* trigonal HfZr₂C₃ in No. 164, lithium interstitial defect: r2SCAN binding energy E_b of one inserted Li atom -3.19 eV, insertion voltage for a single Li atom -3.19 V, lattice volume expansion due to a single lithium interstitial 7.7 Å³, change in total magnetic moment of the cell on adding one Li atom 0.00 μB
* MgCdO2 in R-3m, interstitial Li: r2SCAN (remark: may include the filling of a band) binding energy E_b of one inserted Li atom -1.22 eV, insertion voltage for a single Li atom -1.22 V
* orthorhombic Ba₄(CN₂)N₂ in No. 62, lithium interstitial defect: r2SCAN (remark: may include the filling of a band, with the framework broken) binding energy E_b of one inserted Li atom -1.09 eV
* ScHf2N3 in P-3m1, interstitial Li: r2SCAN binding energy E_b of one inserted Li atom -3.84 eV, insertion voltage for a single Li atom -3.84 V, lattice volume expansion due to a single lithium interstitial 6.6 Å³, change in total magnetic moment of the cell on adding one Li atom 0.00 μB
* monoclinic HfZr₅C₄ in No. 12, lithium interstitial defect: r2SCAN binding energy E_b of one inserted Li atom -2.80 eV, insertion voltage for a single Li atom -2.80 V, lattice volume expansion due to a single lithium interstitial 11.2 Å³, change in total magnetic moment of the cell on adding one Li atom 0.69 μB
* La2MgNbO6 in P21/c, interstitial Li: r2SCAN binding energy E_b of one inserted Li atom -1.55 eV, insertion voltage for a single Li atom -1.55 V, lattice volume expansion due to a single lithium interstitial 10.3 Å³, change in total magnetic moment of the cell on adding one Li atom -1 μB
* Rh2WO6 in P42/mnm, interstitial Li: r2SCAN binding energy E_b of one inserted Li atom 1.87 eV, insertion voltage for a single Li atom 1.87 V, lattice volume expansion due to a single lithium interstitial 5.6 Å³, change in total magnetic moment of the cell on adding one Li atom 0.00 μB
* orthorhombic MgHg₂Se₃ in No. 44, lithium interstitial defect: r2SCAN+rVV10 (remark: may include the filling of a band) binding energy E_b of one inserted Li atom 1.03 eV, insertion voltage for a single Li atom 1.03 V
* Mg3CdTe4 in P-4m2, interstitial Li: r2SCAN+rVV10 (remark: may include the filling of a band) binding energy E_b of one inserted Li atom -0.57 eV, insertion voltage for a single Li atom -0.57 V
* cubic CdZn₃Te₄ in No. 215, lithium interstitial defect: r2SCAN+rVV10 (remark: may include the filling of a band) binding energy E_b of one inserted Li atom -0.50 eV, insertion voltage for a single Li atom -0.50 V
* IrO3 in R-3c, interstitial Li: r2SCAN binding energy E_b of one inserted Li atom 3.81 eV, insertion voltage for a single Li atom 3.81 V, lattice volume expansion due to a single lithium interstitial 7.9 Å³, change in total magnetic moment of the cell on adding one Li atom 0.00 μB
* rhombohedral Hf₁₂ZrN₇ in No. 148, lithium interstitial defect: r2SCAN binding energy E_b of one inserted Li atom -2.97 eV, insertion voltage for a single Li atom -2.97 V, lattice volume expansion due to a single lithium interstitial 11.1 Å³, change in total magnetic moment of the cell on adding one Li atom 0.00 μB
* trigonal Sc₄In₂O₉ in No. 165, lithium interstitial defect: r2SCAN (remark: may include the filling of a band) binding energy E_b of one inserted Li atom -1.18 eV, insertion voltage for a single Li atom -1.18 V
* cubic MnNi₇ in No. 225, lithium interstitial defect: r2SCAN binding energy E_b of one inserted Li atom -3.18 eV, insertion voltage for a single Li atom -3.18 V, lattice volume expansion due to a single lithium interstitial 12.0 Å³, change in total magnetic moment of the cell on adding one Li atom 0.47 μB
* hexagonal Sc₂InN in No. 194, lithium interstitial defect: r2SCAN binding energy E_b of one inserted Li atom -1.18 eV, insertion voltage for a single Li atom -1.18 V, lattice volume expansion due to a single lithium interstitial 10.9 Å³, change in total magnetic moment of the cell on adding one Li atom 0.00 μB
* tetragonal ZnBe₃O₄ in No. 121, lithium interstitial defect: r2SCAN (remark: with one Be atom pushed out of its site, may include the filling of a band) binding energy E_b of one inserted Li atom -3.33 eV, insertion voltage for a single Li atom -3.33 V